Computed values

At the r²SCAN level, Al$_4$Cu$_9$Sr in I4/mcm, #140 shows a mean atomic volume of 14 Å³ per atom.